Calculated properties

When the reaction O-[C3H9Si]* + RuCpEt(CO)2 → O-Ru(C5H5)(CO)2* + [C3H9Si]Et (RuCpEt(CO)2 = dicarbonyl(cyclopentadienyl)(ethyl)ruthenium) at a full inhibitor layer of (dimethylamino)trimethylsilane (bound by SiMe3(NMe2) + H* → SiC3H9* + C2H7N; 0.7 per nm²) on methyl-terminated amorphous SiO$_2$ with residual OH (2.8 Si-CH$_3$ and 1.4 OH per nm²), a model of SiOCH (1.45 nm² of surface per supercell) is calculated with HSE06-D3(BJ)//r2SCAN+rVV10 (remark: not checked against measurements; a higher saddle may lie on the way; a spectator ligand has slipped on or left its metal; one patch of a glass that a learned potential made; the slab may have a lower form), the transition-state energy (relative to the separated reactants) is 3.09 eV and the activation barrier (from the adsorbed state) is 3.80 eV.